Crystal & Space group & System & Theory & Remark & Result \\
\hline
Sr$_4$As & Pm-3m, cubic & - & r2SCAN meta-GGA & - & Drude plasma energy (mean over directions) 1.922 eV; resistivity times mean free path, ρλ (mean over directions) 26.58 10⁻¹⁶ Ω m² \\
strontium disilicide & P6$_3$mc, hexagonal & - & DFT (PBEsol) & doubtful: two programs disagree under PBEsol & Drude plasma energy (mean over directions) 2.380 eV \\
BaRuIn3 & Pm-3m & - & DFT (PBEsol) & - & Drude plasma energy (mean over directions) 2.922 eV; resistivity times mean free path, ρλ (mean over directions) 22.38 10⁻¹⁶ Ω m²; Poisson's ratio (Hill average) 0.293; longitudinal speed of sound in a polycrystal 3.971 km/s; transverse speed of sound in a polycrystal 2.147 km/s; elastic Debye temperature 237.2 K \\
ScGeO & P4/nmm, tetragonal & - & DFT (PBEsol) & - & Drude plasma energy (mean over directions) 5.461 eV; Drude plasma energy (in the basal plane) 6.401 eV; Drude plasma energy (along c) 2.743 eV; resistivity times mean free path, ρλ (mean over directions) 10.97 10⁻¹⁶ Ω m²; resistivity times mean free path, ρλ (in the basal plane) 8.217 10⁻¹⁶ Ω m²; resistivity times mean free path, ρλ (along c) 33.39 10⁻¹⁶ Ω m² \\
BaPt$_3$Si$_2$ & P6/mmm, hexagonal & using the BaPt$_3$Ge$_2$ cell parameters & r2SCAN meta-GGA & - & Drude plasma energy (mean over directions) 5.415 eV; Drude plasma energy (in the basal plane) 4.159 eV; Drude plasma energy (along c) 7.305 eV; resistivity times mean free path, ρλ (mean over directions) 13.29 10⁻¹⁶ Ω m²; resistivity times mean free path, ρλ (in the basal plane) 18.43 10⁻¹⁶ Ω m²; resistivity times mean free path, ρλ (along c) 8.532 10⁻¹⁶ Ω m² \\
YNi$_4$Ga & Cmmm, orthorhombic & - & r2SCAN meta-GGA & doubtful: the differences between the cells may be largely numerical noise or rounding & Drude plasma energy (mean over directions) 3.909 eV \\
HfNbCu & P4/nmm, tetragonal & - & r2SCAN meta-GGA & doubtful & Drude plasma energy (mean over directions) 5.314 eV; Drude plasma energy (in the basal plane) 5.995 eV \\
rutile-type osmium dioxide & - & sheared by +1.8% between the [110] and [001] axes & DFT (PBEsol) & - & Drude plasma energy (mean over directions) 3.459 eV; resistivity times mean free path, ρλ (mean over directions) 15.09 10⁻¹⁶ Ω m²; energy relative to the unstrained cell 1.123 meV/atom; shear stress 1.886 GPa \\
ZrTa$_2$VSi$_2$ & Cm, monoclinic & - & r2SCAN meta-GGA & doubtful & Drude plasma energy (mean over directions) 3.618 eV \\
Mg$_2$CuSn & P4/mmm, tetragonal & - & DFT (PBEsol) & - & Drude plasma energy (mean over directions) 8.770 eV; Drude plasma energy (in the basal plane) 9.016 eV; Drude plasma energy (along c) 8.255 eV; resistivity times mean free path, ρλ (mean over directions) 8.420 10⁻¹⁶ Ω m²; resistivity times mean free path, ρλ (in the basal plane) 8.106 10⁻¹⁶ Ω m²; resistivity times mean free path, ρλ (along c) 9.126 10⁻¹⁶ Ω m² \\
Cu$_2$AgSn$_2$ & P-3m1, trigonal & - & r2SCAN meta-GGA & - & Drude plasma energy (mean over directions) 7.287 eV; Drude plasma energy (in the basal plane) 6.559 eV; Drude plasma energy (along c) 8.560 eV; resistivity times mean free path, ρλ (mean over directions) 10.28 10⁻¹⁶ Ω m²; resistivity times mean free path, ρλ (in the basal plane) 12.35 10⁻¹⁶ Ω m²; resistivity times mean free path, ρλ (along c) 7.698 10⁻¹⁶ Ω m² \\
Y$_2$PtAu & P4/mmm, tetragonal & using the Ca$_2$PtAu cell parameters & DFT (PBEsol) & - & Drude plasma energy (mean over directions) 6.149 eV; Drude plasma energy (in the basal plane) 6.243 eV; Drude plasma energy (along c) 5.955 eV; resistivity times mean free path, ρλ (mean over directions) 8.892 10⁻¹⁶ Ω m²; resistivity times mean free path, ρλ (in the basal plane) 8.528 10⁻¹⁶ Ω m²; resistivity times mean free path, ρλ (along c) 9.720 10⁻¹⁶ Ω m² \\
MgTiIrRh & F-43m, cubic & - & DFT (PBEsol) & - & Drude plasma energy (mean over directions) 1.780 eV; resistivity times mean free path, ρλ (mean over directions) 74.70 10⁻¹⁶ Ω m²; Poisson's ratio (Hill average) 0.282; longitudinal speed of sound in a polycrystal 5.577 km/s; transverse speed of sound in a polycrystal 3.071 km/s; elastic Debye temperature 419.4 K \\
TiAl2 & Cmcm & on the lattice of MoAl2 & DFT (PBEsol) & doubtful & Drude plasma energy (mean over directions) 3.940 eV; resistivity times mean free path, ρλ (mean over directions) 13.34 10⁻¹⁶ Ω m² \\
MgInCu & P4/nmm, tetragonal & - & DFT (PBEsol) & - & Drude plasma energy (mean over directions) 8.213 eV; Drude plasma energy (in the basal plane) 8.562 eV; Drude plasma energy (along c) 7.468 eV; resistivity times mean free path, ρλ (mean over directions) 8.576 10⁻¹⁶ Ω m²; resistivity times mean free path, ρλ (in the basal plane) 8.143 10⁻¹⁶ Ω m²; resistivity times mean free path, ρλ (along c) 9.597 10⁻¹⁶ Ω m² \\
Hf2Ge & I4/mcm & +4.5% uniaxial strain along [100] & r2SCAN meta-GGA & - & Drude plasma energy (mean over directions) 3.575 eV; resistivity times mean free path, ρλ (mean over directions) 21.10 10⁻¹⁶ Ω m²; energy relative to the unstrained cell 26.04 meV/atom; uniaxial stress, positive in tension 9.443 GPa \\
La$_3$ScO & Pm-3m, cubic & - & DFT (PBEsol) & - & Drude plasma energy (mean over directions) 4.232 eV; resistivity times mean free path, ρλ (mean over directions) 12.97 10⁻¹⁶ Ω m²; Poisson's ratio (Hill average) 0.271; longitudinal speed of sound in a polycrystal 4.140 km/s; transverse speed of sound in a polycrystal 2.322 km/s; elastic Debye temperature 261.3 K \\
ordered Ti$_{0.75}$Zr$_{0.25}$ & Cmmm, orthorhombic & using the Sc$_3$Zr cell parameters & DFT (PBEsol) & doubtful & Drude plasma energy (mean over directions) 4.475 eV; resistivity times mean free path, ρλ (mean over directions) 7.220 10⁻¹⁶ Ω m² \\
BaMgZn & P4/nmm & on the lattice of BaMgAu & r2SCAN meta-GGA & - & Drude plasma energy (mean over directions) 3.956 eV; Drude plasma energy (in the basal plane) 4.624 eV; Drude plasma energy (along c) 2.050 eV; resistivity times mean free path, ρλ (mean over directions) 17.60 10⁻¹⁶ Ω m²; resistivity times mean free path, ρλ (in the basal plane) 13.04 10⁻¹⁶ Ω m²; resistivity times mean free path, ρλ (along c) 58.63 10⁻¹⁶ Ω m² \\
GaBNSb & P3m1 & - & DFT (PBEsol) & doubtful & Drude plasma energy (mean over directions) 2.790 eV; Drude plasma energy (along c) 1.947 eV; resistivity times mean free path, ρλ (along c) 73.94 10⁻¹⁶ Ω m² \\
Zr$_3$GaC & Pm-3m, cubic & - & DFT (PBEsol) & - & Drude plasma energy (mean over directions) 3.382 eV; resistivity times mean free path, ρλ (mean over directions) 17.96 10⁻¹⁶ Ω m²; Poisson's ratio (Hill average) 0.263; longitudinal speed of sound in a polycrystal 6.205 km/s; transverse speed of sound in a polycrystal 3.520 km/s; elastic Debye temperature 446.7 K \\
YPt$_4$Ag & F-43m, cubic & - & DFT (PBEsol) & - & Drude plasma energy (mean over directions) 4.932 eV; resistivity times mean free path, ρλ (mean over directions) 10.37 10⁻¹⁶ Ω m²; Poisson's ratio (Hill average) 0.309; longitudinal speed of sound in a polycrystal 4.438 km/s; transverse speed of sound in a polycrystal 2.335 km/s; elastic Debye temperature 300.0 K \\
SrSiSn$_3$ & Fmm2, orthorhombic & using the SrAlSn$_3$ cell parameters & r2SCAN meta-GGA & - & Drude plasma energy (mean over directions) 5.682 eV; resistivity times mean free path, ρλ (mean over directions) 14.69 10⁻¹⁶ Ω m² \\
Hf3CN & R3m & - & r2SCAN meta-GGA & - & Drude plasma energy (mean over directions) 3.267 eV; Drude plasma energy (in the basal plane) 3.283 eV; Drude plasma energy (along c) 3.234 eV; resistivity times mean free path, ρλ (mean over directions) 16.46 10⁻¹⁶ Ω m²; resistivity times mean free path, ρλ (in the basal plane) 16.47 10⁻¹⁶ Ω m²; resistivity times mean free path, ρλ (along c) 16.45 10⁻¹⁶ Ω m² \\
La$_3$Cd & Pm-3m, cubic & - & r2SCAN meta-GGA & - & Drude plasma energy (mean over directions) 4.215 eV; resistivity times mean free path, ρλ (mean over directions) 13.01 10⁻¹⁶ Ω m² \\
ZnCd$_2$ & Fm-3m, cubic & - & r²SCAN+rVV10 & - & Drude plasma energy (mean over directions) 8.888 eV; resistivity times mean free path, ρλ (mean over directions) 8.804 10⁻¹⁶ Ω m² \\
CaLaPd$_2$As$_2$ & P-3m1, trigonal & - & r2SCAN meta-GGA & - & Drude plasma energy (mean over directions) 3.665 eV; Drude plasma energy (in the basal plane) 4.458 eV; Drude plasma energy (along c) 0.739 eV; resistivity times mean free path, ρλ (mean over directions) 25.95 10⁻¹⁶ Ω m²; resistivity times mean free path, ρλ (in the basal plane) 17.51 10⁻¹⁶ Ω m²; resistivity times mean free path, ρλ (along c) 706.0 10⁻¹⁶ Ω m² \\
Au$_2$Al & I4/mcm, tetragonal & - & DFT (PBEsol) & - & Drude plasma energy (mean over directions) 6.520 eV; Drude plasma energy (in the basal plane) 5.348 eV; Drude plasma energy (along c) 8.387 eV; resistivity times mean free path, ρλ (mean over directions) 14.35 10⁻¹⁶ Ω m²; resistivity times mean free path, ρλ (in the basal plane) 20.09 10⁻¹⁶ Ω m²; resistivity times mean free path, ρλ (along c) 9.128 10⁻¹⁶ Ω m² \\
Sc$_2$Pt$_3$Zn & P-3m1, trigonal & - & DFT (PBEsol) & - & Drude plasma energy (mean over directions) 6.069 eV; Drude plasma energy (in the basal plane) 6.143 eV; Drude plasma energy (along c) 5.918 eV; resistivity times mean free path, ρλ (mean over directions) 9.553 10⁻¹⁶ Ω m²; resistivity times mean free path, ρλ (in the basal plane) 9.289 10⁻¹⁶ Ω m²; resistivity times mean free path, ρλ (along c) 10.13 10⁻¹⁶ Ω m² \\
ordered Ti$_2$Se$_{0.5}$S$_{0.5}$ & P-6m2, hexagonal & using the Hf$_4$SeS cell parameters & DFT (PBEsol) & - & Drude plasma energy (mean over directions) 1.721 eV; Drude plasma energy (in the basal plane) 1.975 eV; Drude plasma energy (along c) 1.041 eV; resistivity times mean free path, ρλ (mean over directions) 29.06 10⁻¹⁶ Ω m²; resistivity times mean free path, ρλ (in the basal plane) 22.14 10⁻¹⁶ Ω m²; resistivity times mean free path, ρλ (along c) 77.45 10⁻¹⁶ Ω m² \\
HfTaAl$_4$ & F-43m, cubic & - & DFT (PBEsol) & - & Drude plasma energy (mean over directions) 4.200 eV; resistivity times mean free path, ρλ (mean over directions) 15.99 10⁻¹⁶ Ω m²; Poisson's ratio (Hill average) 0.221; longitudinal speed of sound in a polycrystal 5.779 km/s; transverse speed of sound in a polycrystal 3.460 km/s; elastic Debye temperature 450.9 K \\
NbVN2 & Imm2 & -1.2% uniaxial strain along [001] & DFT (PBEsol) & doubtful & Drude plasma energy (mean over directions) 1.710 eV \\